Calculated properties

Pd3Ga (space group Pm-3m)
functional: PET-MAD-S 1.6 (machine-learned potential)
arithmetic mean of the Voigt and Reuss shear moduli: 50.12 GPa
Young's modulus (Voigt–Reuss–Hill average): 136.1 GPa
elastic constant C11: 194.4 GPa
elastic constant C12: 142.2 GPa
elastic constant C44: 77.40 GPa
Poisson's ratio (Hill): 0.358